First-principles data

monoclinic Cu2CoSbO5 (Cm, No. 8) by r2SCAN+U+rVV10 -> formation energy -1.1 eV/atom
monoclinic MoCo3Ni3 (P21/m, No. 11) by r2SCAN -> formation energy 0.0 eV/atom
Co3In2P4 (P21/c) by r2SCAN+rVV10 -> formation energy -0.4 eV/atom
Ca15CrMn2Bi6N6 (P4/mmm) by r2SCAN+rVV10 -> formation energy -1.1 eV/atom